Q: What does r2SCAN+rVV10 give for GaI (No. 225)?
A: The formation energy per atom is -0.3 eV/atom.

Task: estimate the r2SCAN+rVV10 result for SnLi2Cl6 (No. 162).
Answer: formation energy per atom -1.6 eV/atom

Task: estimate the r2SCAN meta-GGA result for LaCuIn (P-62m).
Answer: formation energy per atom -0.5 eV/atom

Q: What does r2SCAN meta-GGA give for MgLi2Cl4 (No. 227)?
A: The formation energy per atom is -2.1 eV/atom.

Q: What does r2SCAN meta-GGA give for BeRh3Pa (No. 221)?
A: The formation energy per atom is -0.8 eV/atom.

Task: estimate the r2SCAN meta-GGA result for Gd3SnC (Pm-3m).
Answer: formation energy per atom -0.7 eV/atom

Task: estimate the r2SCAN meta-GGA result for GaPtSi (No. 216).
Answer: formation energy per atom -0.5 eV/atom

Task: estimate the r2SCAN+rVV10 result for GaBr (Fm-3m).
Answer: formation energy per atom -0.5 eV/atom